HSE06 ΔSCF on r2SCAN+rVV10 geometries run on (001)-oriented monoclinic HfO₂ after surface hydroxylation (7.6 × 10¹⁴ OH/cm² in bridging sites), surface O atom (bonded to 2 Hf; accepting an H bond from O; 0.9 Å below the adsorbate-free surface's top heavy atom) beside the adsorbed product of the step O-H* + O-HfCl3* → (O)2HfCl2* + HCl (earlier: HfCl4 binds at O-H and loses Cl as HCl), adsorption density 0.95 nm⁻² (remark: its lab check passed, but had no case like this; the product may have lower forms) finished: binding energy Eb of the oxygen 1s level with respect to the vacuum level of the surface without adsorbates (calibrated to one measured line) = 534.57 eV, XPS chemical shift of O 1s from the substrate component = -0.74 eV
HSE06 ΔSCF on r2SCAN+rVV10 geometries run on α-cristobalite SiO2(101) with 4.9 single silanols per nm², O atom (in C3H9O4Si; bonded to O and C; accepting an H bond from O) of the adsorbed product of the step O-SiMe2(OMe)* + O3 → O-SiMe(OMe)(OOOMe)* (earlier: SiMe2(OMe)2 binds at O-H and loses OMe as MeOH), coverage 0.61 per nm² (remark: its lab check passed, but had no case like this; the product may have lower forms) finished: binding energy Eb of the oxygen 1s level with respect to the vacuum level of the surface without adsorbates (calibrated to one measured line) = 540.02 eV, XPS chemical shift of O 1s from the substrate component = 2.07 eV
PBEsol ΔSCF on r2SCAN+rVV10 geometries run on bare amorphous Al2O3, surface O atom (bonded to H and 2 Al; donating an H bond to O; 0.2 Å below the adsorbate-free surface's top heavy atom) beside reacted MeOH (split into CH3O (on Al) and H (on O)), coverage 0.90 per nm² (remark: one small patch, and a learned potential made the glass; other products may be lower) finished: binding energy Eb of the oxygen 1s level with respect to the vacuum level of the surface without adsorbates (calibrated to one measured line) = 537.63 eV, XPS chemical shift of O 1s from the substrate component = 0.74 eV